Crystal, Symmetry, Case, Method, Remark, Surface energy [J/m²]
Y3Sc2InN6, #12, "(1 0 0) face, film 5.0 angstroms in thickness", DFT (PBEsol), -, 2.8
Sr2Sc2Bi2S, #139, "(1 0 0) face, film 9.7 angstroms in thickness", PET-MAD-S 1.6 (machine-learned potential), -, 0.7
CaNiSi2, #63, "(0 0 1) face, film 5.8 angstroms in thickness", DFT (r2SCAN), -, 1.4
LaRhSi2, #63, "(0 0 1) face, film 8.4 angstroms in thickness", PET-OMat-S (machine-learned potential), -, 1.1
IrRhCoAl3, #99, "(1 1 0) face, film 4.2 angstroms in thickness", DFT (r2SCAN), -, 2.2
Co2MoSi3, #160, "(11-20) face, film 3.8 angstroms in thickness", MACE-MPA-0 (machine-learned potential), -, 1.8
MnPdS2, #166, "(10-10) face, film 5.4 angstroms in thickness", DFT (PBEsol), -, 0.6
CaIrGa4, #51, "(0 0 1) face, film 6.9 angstroms in thickness", HISS, doubtful: it includes the strain energy of another functional's geometry, 1.2
Hf3MoRu2, #123, "(1 1 0) face, film 4.5 angstroms in thickness", DFT (PBEsol), -, 2.3
Cs2RuCl6, Fm-3m, "(110) surface, 14.3 Å film", DFT (PBEsol), -, 0.1
NbW4Mo2, #42, "(0 1 0) face, film 8.9 angstroms in thickness", rev-vdW-DF2, doubtful: it includes the strain energy of another functional's geometry, 3.3
CdHg2S3, I-4m2, "(100) surface, 6.2 Å film", hybrid DFT (HSE06), -, 0.3